Simulation summary

Crystal; Space group; System; Theory; Remark; Density of states within about 0.4 eV of the Fermi level [states/eV per atom]
tetragonal PtPdAgGa; #99; substitutional Sn on the Ga site, 1 out of 8; mBEEF; -; 0.271
trigonal TaNbW2Co8; #156; -; r2SCAN+rVV10; -; 1.390
cubic TaPdCu4; #216; substitutional W on the Ta site, 1 out of 4; r2SCAN+D3(BJ); doubtful: the average over energy may be far from the value at the Fermi level itself, and can even change the other way; 0.465
orthorhombic La5Si2Sb; #69; -; DFT-r2SCAN; doubtful: the cells may differ in a second way, such as a distortion that only some of them made, so their differences needn't come from the stated change; 1.121
PtNiCuAl3; P3m1; Ag substituting for Cu, 1 in 6; r2SCAN+SOC; -; 0.259
RhNiCu2Al4; C2; Pt substituting for Ni, 1 in 4; LDA (VWN); -; 0.312
hexagonal Zr3CuAl3Ge2; #189; neutral vacant Ge site, cell size N_atoms = 27; TM; -; 0.545
monoclinic Ge10SiC; #8; neutral vacant Ge site (site 4 of 10), cell size N_atoms = 36; HISS; -; 0.168